First-principles data

Al4Se3S2 in #12
functional: r²SCAN+SOC
density of states within about 0.2 eV of the Fermi level: 0.224 states/eV per atom